Calculated properties

[r²SCAN] Mo-doped Zn2SnO4 (P4122) with 3.12% of the Zn sites substituted (7.7×10²⁰ cm⁻³), periodic array of neutral dopants, site beside 6 O, at the undoped r2SCAN lattice, no spin-orbit coupling (remark: not checked against measurements): Mo share of the CB edge = 1.7 %, conduction band edge spin splitting (minority minus majority) = 0.007 eV